Compound & System & Theory & Remark & Result \\
\hline
amorphous HfO2 with 6.7 OH per nm² & Al atom (in C6H19AlN3; bonded to 3 N, and to O of the surface) of reacted Al(NMe2)3 (turned into C6H19AlN3 (with H from the slab, on Hf and O)), coverage 0.84 per nm² & r2SCAN ΔSCF on r2SCAN+rVV10 geometries & its lab check passed, but had no case like this; one small patch, and a learned potential made the glass; its calibration, in a metal, may not carry over; other products may be lower & Al 2p3/2 BE (vs. E$_{vac}$ of the adsorbate-free surface, one-point calibration to experiment) 78.72 eV \\
SiH$_3$CH$_3$* → SiH$_2$CH$_3$* + H* step on Si-terminated TaSi$_2$(10$\bar{1}$2) at a CH$_3$ precoverage of 7.9 nm⁻² & slab cell with a surface area of 1.53 nm² & optB88-vdW//rev-vdW-DF2 & the same calculation in rev-vdW-DF2 missed its lab check on clean surfaces' barriers; the surface itself rearranges; the layer rearranges into a lower form than its reference; an adsorbed state may be short-lived; the layer has a lower arrangement that the search missed; counts from the reactant's rearranged layer; the top may be too high, as its layer is in a higher form than the reactant's; only an estimate, as no saddle converged & forward barrier E$_a$,fwd, referenced to the adsorbed reactant 0.21 eV \\